Simulation summary

Sc2InGaAl2N6 (C2) by GLLB-SC => computed band gap 3.7 eV
Si7C6Ge (R3m), at a pressure of 2 GPa by GFN1-xTB (tight binding) => density of states within about 0.4 eV of the Fermi level 0.179 states/eV per atom